DFT results

Calculations on tetragonal BaHf2O6Sr (P4/mmm) (strained +4.5% in shear between [110] and [001]) with r2SCAN meta-GGA yield an energy relative to the unstrained cell of 8.417 meV/atom and a shear stress of 4.245 GPa.
Calculations on tetragonal O6ReW (P4/mmm) (at the lattice parameters of WMoO6) with r2SCAN meta-GGA yield a calculated band gap of 0.00 eV.